First-principles data

We ran hybrid DFT (HSE06) on a Ge vacancy near the SiO₂/Si₀.₅Ge₀.₅(001) interface (Si₀.₅Ge₀.₅ strained to Si) (z = 2.1 Å into Si₀.₅Ge₀.₅, with z = 0 at interface 1, site surrounded by 2 Ge and 2 Si nearest neighbours) (remark: one site in one model; the defect moves or rebonds away from this site; the carrier is trapped on other atoms nearby; its rebonding leaves an atom further out short of a bond; this method missed its lab check) and found that its vertical charge transition level above the Si₀.₅Ge₀.₅ VBM (charge -1 → -2) is 0.86 eV, its energy gained by relaxing the defect in charge state -2 from the geometry of charge state -1 is 0.33 eV and its mass-weighted distortion ΔQ (-1/-2) is 3.7 amu^½ Å.